crystal  space group  case  method  remark  surface energy [J/m2]
GdTlSe2  R-3m  (11-20) slab, film thickness 6.2 Å  r²SCAN  doubtful: it includes the strain energy of another functional's geometry  0.72
GaInAs2  Pmc21  (1 1 0) slab, film thickness 7.2 Å  PET-OMat-S (machine-learned potential)  -  0.41
RuIn3  P42/mnm  (1 0 0) slab, film thickness 10.5 Å  vdW-DF2  doubtful: it includes the strain energy of another functional's geometry  0.95
PtPd4Cu4  I4/mmm  (1 0 0) slab, film thickness 8.0 Å  r²SCAN+SOC  doubtful: it includes the strain energy of another functional's geometry  1.73
Ca2Ir2In  P4/mbm  (1 0 0) slab, film thickness 13.7 Å  HSE06  doubtful: it includes the strain energy of another functional's geometry  1.12
CaScAu4  P4/mmm  (1 0 1) slab, film thickness 13.3 Å  HISS  doubtful: it includes the strain energy of another functional's geometry  1.21
Y2PdGa2  C2/m  (0 1 0) slab, film thickness 6.4 Å  GGA-PBEsol  -  1.49
PdNiGeSi  Pmn21  (1 0 0) slab, film thickness 8.3 Å  GGA-PBEsol  -  1.58
Mo3N2  R-3m  (10-11) slab, film thickness 4.9 Å  mBEEF  doubtful: it includes the strain energy of another functional's geometry  2.26
Sc3Ir2Co  P-3m1  (10-10) slab, film thickness 11.6 Å  r²SCAN  doubtful  2.08
Pt3In  I4/mmm  (1 0 0) slab, film thickness 4.1 Å  r²SCAN+SOC  -  1.59
SnZrS3  Pnma  (010) surface, 3.7 Å film  r²SCAN  -  0.35
Ca2LaAg2Ge2  R-3m  (11-20) slab, film thickness 11.4 Å  PET-OMat-S (machine-learned potential)  -  0.77
BaCaZn  P4/nmm  (110) surface, 5.4 Å film  PET-OMat-S (machine-learned potential)  -  0.35
Mg2YGa4  C2/c  (1 0 0) slab, film thickness 8.1 Å  GGA-PBEsol  -  1.02
scheelite strontium tungstate  I41/a  (1 0 1) slab, film thickness 9.8 Å  vdW-DF-C09  doubtful: it includes the strain energy of another functional's geometry  0.84
TiNb5Mo6  Immm  (0 0 1) slab, film thickness 20.3 Å  vdW-DF3-opt2  doubtful: it includes the strain energy of another functional's geometry  2.80
YNiGeSi  Cmcm  (0 0 1) slab, film thickness 4.0 Å  GGA-PBEsol  -  1.55
Zr4InGeN2  P-6m2  (11-20) slab, film thickness 4.9 Å  r²SCAN  -  1.68
IrGeSe  P21  (0 0 1) slab, film thickness 14.2 Å  HSE12s  doubtful: it includes the strain energy of another functional's geometry  1.06
Si2CSn  Fmm2  (1 0 0) slab, film thickness 5.5 Å  vdW-DF2  doubtful: it includes the strain energy of another functional's geometry  0.80
AuCu3-type YbSn3  -  (1 1 1) slab, film thickness 8.0 Å  GGA-PBEsol  -  0.63
BaPdCuGa2  P4/nmm  (1 1 0) slab, film thickness 6.5 Å  LDA  doubtful: it includes the strain energy of another functional's geometry  1.03
MoCr  Cmmm  (010) surface, 12.8 Å film  GGA-PBEsol  -  3.04
CsIBr2  R-3m  (11-20) surface, 16.1 Å film  GGA-PBEsol  -  0.07
AgIn4  I4/m  (1 0 0) slab, film thickness 10.3 Å  GGA-PBEsol  -  0.57
HgZn2S3  Imm2  (100) surface, 5.8 Å film  HSE06  -  0.39
BaPtZn3  Cmc21  (010) surface, 18.0 Å film  N12  doubtful: it includes the strain energy of another functional's geometry  0.53
Cd4SSe3  C2/m  (0 1 0) slab, film thickness 9.8 Å  LDA  doubtful: it includes the strain energy of another functional's geometry  0.81
TiNi3Al4  I4/mmm  (1 0 0) slab, film thickness 9.7 Å  HSE06  doubtful: it includes the strain energy of another functional's geometry  1.81
lithium chloride  P42/mnm  (1 0 1) slab, film thickness 10.1 Å  r²SCAN+D4  -  0.32
Ca2WO5  C2  (0 0 1) slab, film thickness 10.7 Å  BEEF-vdW  doubtful: it includes the strain energy of another functional's geometry  0.68